Zr(NEtMe)4 adsorbed on Si(111), with one CH3 on each top Si atom (coverage 0.65 per nm², intact) was studied in r2SCAN+rVV10, where its Bader charge on the adsorbate (net, positive for electron loss) equals 0.00 e and its vacuum energy level shift on adsorption equals 0.00 eV.
The removal of one surface atom as SiF3(g) on initially bare Si0.5Ge0.5(100), with buckled dimers (p(2×2)), after adsorbing 8.2 F per nm² (1.23 nm² cell) was studied in r2SCAN+rVV10 (remark: not checked against measurements; a rebuilt layer, which a real surface needn't reach; an upper bound; one random arrangement of the alloy), where its E_removal (easiest site found, any ligands from the surface) equals 2.99 eV.
the aqueous equilibrium [SiO2(OH)2]²⁻ + C6H5NO2 ⇌ [SiO2(C6H4NO2)(OH)]²⁻ + H2O (ligand, in any protonation state: picolinate) was studied in LC-ωPBE-D3(BJ)/SMD//B3LYP-D4 with no outer waters (remark: not checked against measurements, and ωB97M-V/SMD's mean absolute error on binding constants is 8.1 log units), where its decimal logarithm of the equilibrium constant K at 25 °C equals -4.1.
Within rev-vdW-DF2, the reaction SiI3CH2CHCH2* → CH2CHCH2* + SiI3* on Ni-terminated δ-Ni2Si(100) (axes b < a < c) (remark: this method missed its lab check; only an estimate, as no saddle converged) is found to have an activation barrier relative to the adsorbed reactant of 0.40 eV and a saddle-point energy with respect to the gaseous reactant of -2.05 eV.
Within DD-RSH-CAM, Ag on In's site in ZnInGaO4 (space group R3m) is found to have a nearest-neighbour Ag–O distance, charge state -1 of 2.18 Å, a magnitude of the Ag displacement from its lattice site for defect charge -1 of 0.03 Å, a nearest-neighbour Ag–O distance, charge state -2 of 2.40 Å and a magnitude of the Ag displacement from its lattice site for defect charge -2 of 0.16 Å.
a 2-atom Cu cluster on α-cristobalite SiO2(101) with 4.9 NH2 per nm² (lowest form found, unreacted with the surface) was studied in rev-vdW-DF2 (remark: the same calculation in r2SCAN+rVV10 missed its lab check; may include a change of the surface itself; the surface is metastable, as it has a lower form), where its average adatom–adatom binding energy per atom of the cluster, isolated-adatom reference (positive = attractive) equals 1.03 eV, its detachment energy of one atom to an isolated adatom equals 2.06 eV, its E/atom above the bulk metal equals 1.79 eV and its binding energy per atom relative to free atoms (positive = bound) equals 1.81 eV.
Within harmonic transition-state theory on r2SCAN+rVV10//rev-vdW-DF2, HfNBr* dissociation to HfN* + Br* on HfN(100) (Hf/N termination) (remark: the same calculation in rev-vdW-DF2 missed its lab check on barriers; the program warned about an electronic state) is found to have a log10 of the forward rate constant in s⁻¹ at 200 °C of 6.0, a log10 of the forward rate constant in s⁻¹ at 300 °C of 7.1, a log10 of the forward rate constant in s⁻¹ at 400 °C of 7.9 and a log10 of the site-normalized backward rate constant in s⁻¹ at unit coverages, 300 °C of 10.3.
H bound to the Ti vacancy in Al1 N2 Ti1 (space group I4_1/amd, No. 141) (H next to 1 N, one Al atom moved from its own site to a site of Ti) was studied in DFT-r2SCAN, where its ħω_min of the three H normal modes (frozen host) equals 102 meV, its energy quantum of the second-highest of the three localised hydrogen vibrations with the host held fixed equals 105 meV and its highest of the three localised-mode energies of hydrogen (frozen host) equals 400 meV.
The Cr(Al) defect in ordered In0.75Al0.25As (space group P-43m, No. 215) (an ordered alloy) was studied in DFT-HSE06, where its nearest-neighbour Cr–As distance, charge state +1 equals 2.44 Å, its magnitude of the Cr displacement from its lattice site for defect charge +1 equals 0.01 Å, its nearest-neighbour Cr–As distance, charge state 0 equals 2.48 Å, its magnitude of the Cr displacement from its lattice site for defect charge 0 equals 0.11 Å, its nearest-neighbour Cr–As distance, charge state -1 equals 2.52 Å and its magnitude of the Cr displacement from its lattice site for defect charge -1 equals 0.00 Å.
Within scalar-relativistic MP2, the Mg–Cs pair (neutral atoms, isolated) (lowest electronic state found, relative to the separate atoms) (remark: not checked against measurements) is found to have an interaction energy at a separation of 1.1 Å of 89.02 eV, an interaction energy at a separation of 1.2 Å of 64.65 eV, an interaction energy at a separation of 1.3 Å of 47.57 eV, an interaction energy at a separation of 1.4 Å of 35.14 eV, an interaction energy at a separation of 1.5 Å of 25.98 eV and an interaction energy at a separation of 1.6 Å of 19.28 eV.
the gas-phase dissociation TiCl(NMe2) → TiCl + NMe2 was studied in PBE0-D3(BJ)//ωB97X-D3(BJ) (remark: not checked against measurements), where its bond dissociation energy (BDE) at 0 K equals 3.47 eV.
The Al(i) defect in rhombohedral molybdenum disulfide (with the pure elements as reservoirs) was studied in rev-vdW-DF2 with HSE06 band edges (remark: a lower state may be missing; not checked against measurements), where its formation energy (E_F = E_g/2) equals 1.17 eV and its thermodynamically stable charge state at E_F = E_VBM + E_g/2 equals 1 e.
H interstitial in an W(110)/amorphous HfO2/W(110) stack (1.6 Å from the electrode's outer plane at interface 1, 8.8×10¹³ per cm²) was studied in DFT-HSE06 (remark: one site in one model; not checked against measurements), where its formation energy at the Fermi energy of the electrode, using the H2 molecule as the chemical potential reference equals -0.79 eV.
Within ωB97X-D3(BJ), gaseous HfCp2H2⁻ (doublet, anion of: bis(cyclopentadienyl)dihydridohafnium) is found to have a Hirshfeld partial charge on hafnium of 0.25 e, a net charge on each Cp ligand from Hirshfeld population analysis of -0.40 e, a Hirshfeld charge of each terminal hydrogen attached directly to the central hafnium of -0.23 e, a Hirshfeld ρ_s(Hf) of 0.53, a Hirshfeld spin population on each cyclopentadienyl ligand of 0.21 and an integrated spin density per monoatomic H ligand of the central Hf (Hirshfeld partitioning) of 0.02.
BaAl2Si2 (space group Cmcm) (r2SCAN structure, axes a < c < b) was studied in r2SCAN + SOC + Boltzmann transport with a constant mean free path (remark: the same calculation in r2SCAN missed its lab check), where its weak-field ordinary Hall coefficient at 295 K with the magnetic field along the a axis equals 0.148 ×10⁻¹⁰ m³/C, its ordinary low-field Hall coefficient R_H for B ∥ b at 295 K (negative for electrons) equals -30.2 ×10⁻¹⁰ m³/C, its ordinary weak-field Hall coefficient at 295 K with the field along the c axis (negative for electron-like carriers) equals -6.41 ×10⁻¹⁰ m³/C and its directional mean of the ordinary Hall coefficient for ω_cτ ≪ 1 at 295 K (R_H < 0 for electrons) equals -12.2 ×10⁻¹⁰ m³/C.
an O vacancy near the interface of Si4O5N2 on Si(001) (1.3 Å into the amorphous Si4O5N2 from interface 2, at a site bonded to 2 Si) was studied in TASK (remark: one site in one model; the same calculation in HSE06 missed its lab check), where its effective electron correlation energy, U_eff, of the defect in charge state +1 equals -1.59 eV.
the gas-phase dissociative electron attachment e⁻ + LaF → La⁻ + F was studied in B2GP-PLYP-D3(BJ)//ωB97X-D3(BJ) (remark: not checked against measurements; an atom's spin-orbit lowering may be too small), where its 0 K thermochemical threshold energy equals 6.32 eV.
the gas-phase reaction SiF2Cl2 → SiF2Cl + Cl was studied in a collision-limit estimate on PBE0-D3(BJ) (remark: not checked against measurements), where its log10 of an upper bound on the high-pressure rate constant in s⁻¹ at 200 °C equals -34.1, its log10 of an upper bound on the high-pressure rate constant in s⁻¹ at 300 °C equals -25.1 and its log10 of an upper bound on the high-pressure rate constant in s⁻¹ at 400 °C equals -18.8.
Within r2SCAN+rVV10//rev-vdW-DF2, surface dissociation of adsorbed N2 to 2 adsorbed N atoms on the aluminum-terminated (110) facet of Al3Ti (remark: not checked against measurements) is found to have a reaction energy at infinite separation of the adsorbed species of -2.10 eV.
Within scalar-relativistic MP2, the K–Se pair (neutral atoms, isolated) (lowest electronic state found, relative to the separate atoms) (remark: not checked against measurements) is found to have an interaction energy at a separation of 0.9 Å of 179.8 eV, an interaction energy at a separation of 1 Å of 119.8 eV, an interaction energy at a separation of 1.1 Å of 79.08 eV, an interaction energy at a separation of 1.2 Å of 52.21 eV, an interaction energy at a separation of 1.3 Å of 34.87 eV and an interaction energy at a separation of 1.4 Å of 23.70 eV.
Within optB88-vdW//rev-vdW-DF2, the reaction SiH4* → SiH3* + H* on Mo(110) precovered with 1.7 (CH3)3CN per nm² (1.75 nm² cell) (remark: the same calculation in rev-vdW-DF2 missed its lab check on clean surfaces' barriers; no saddle was found on the path; the clean surface's value is doubtful; the clean surface's cell may differ in width) is found to have a peak energy shift ΔE_peak vs. the clean surface (proposed path, gas-referenced energies) of -0.14 eV.
An O atom (bonded to 1 In and 2 Ga; to 2 In and 2 Ga without the defect; 3.33 Å from the defect) at interstitial H (charge -1; as a hydroxyl; nearest metals In at 2.6 Å, In at 2.8 Å, Ga at 2.9 Å, Ga at 3.0 Å and Ga at 3.4 Å) in amorphous In-Ga oxide (In:Ga = 1:2) was studied in DFT-r2SCAN (remark: not checked against measurements; a learned potential made the glass; metals trap two of the electrons, and in HSE06 such forms are almost never as stable as charge +1; without the cell's charged background, about 0.2 eV higher per unit of positive charge; with the core hole its sign may differ), where its ΔE_B(O 1s, initial state) with respect to the pristine-film O average equals -0.40 eV and its defect-induced initial-state shift in the O 1s binding energy of the same atom equals -0.41 eV.
Within r2SCAN+rVV10, lanthanum-doped wurtzite Al0.67Sc0.33N (8.33% of cation sites) ((0001) film at +1% biaxial strain, one quasi-random Al28Sc16La4N48 cell) is found to have a ρ of 3.790 g/cc, an effective IR-active phonon frequency for E ⊥ c of 533 1/cm and an effective polar phonon frequency along the c axis of 427 1/cm.
XeF2(ads) on surface-fluorinated wurtzite-structure ZnO(10-10) with 11.9 F per 100 Å² (coverage 0.75 per nm², intact) was studied in r2SCAN+rVV10 (remark: the surface is metastable, as it has a lower form; at best metastable, as a reacted form is lower in r2SCAN+rVV10), where its surface preparation energy (distortion to the adsorption geometry) equals 0.27 eV, its E_def(adsorbate) equals 0.08 eV, its E_int between the deformed adsorbate and surface equals -1.13 eV, its nonlocal dispersion contribution to the adsorption energy equals -0.24 eV, its adsorption ΔZPE equals 0.02 eV and its maximum harmonic frequency of the adsorbate equals 562 1/cm.